* LaZnGa2 (space group #123): WC formation enthalpy -0.38 eV/atom